Computed values

Q: What does ωB97X-D3(BJ) give for gaseous Pt(CO)2(py) (name: dicarbonyl(pyridine)platinum)?
A: The Hirshfeld charge of the platinum atom is 0.05 e, the charge per CO ligand (Hirshfeld) is -0.12 e and the q_Hirshfeld(C5H5N) is 0.19 e.